We ran harmonic transition-state theory on RPBE//rev-vdW-DF2 on the reaction Rh(cyclo[CH2CH2CHCHCH2CHCHCH])(acac)* → Rh(acac)* + cyclo[CH2CH2CHCHCH2CHCHCH]* on Rh(211) (acac: acetylacetonate) (remark: an adsorbate's ring lies on the surface, and has nearly left its metal) and found that its log10 of the forward rate constant in s⁻¹ (200 °C) is 7.9, its log10 of the forward rate constant in s⁻¹ (300 °C) is 8.8 and its log10 of the forward rate constant in s⁻¹ (400 °C) is 9.3.